Simulation summary

[DFT-HSE06] alpha-PbO2-type GeO2 (Pbcn), Be substituting for Ge, 1 in 16: theoretical largest Eg near the Fermi energy = 2.077 eV, total spin magnetic moment of the cell = 2 Bohr magnetons, highest spin magnetic moment among all atomic sites = 0.476 Bohr magnetons; vs lab value: undoped GeO2 (rutile, P42/mnm): band gap = 4.6 eV
[DFT-r2SCAN] KIrS2 (R3m): theoretical largest Eg near the Fermi energy = 1.494 eV, theoretical gap between the highest occupied and lowest unoccupied levels = 1.494 eV